Calculations on a 5-layer stack of BN in Ab Ca Ab Bc Ca stacking (sites lettered from the bottom, anions in capitals) with optB86b-vdW (remark: not checked against measurements) yield a vertical distance between the adjacent surface atomic planes of layers 1 and 2, counted from the bottom of 3.255 Å, a vertical distance between the adjacent surface atomic planes of layers 2 and 3, counted from the bottom of 3.247 Å, a vertical distance between the adjacent surface atomic planes of layers 3 and 4, counted from the bottom of 3.250 Å and a vertical distance between the adjacent surface atomic planes of layers 4 and 5, counted from the bottom of 3.258 Å.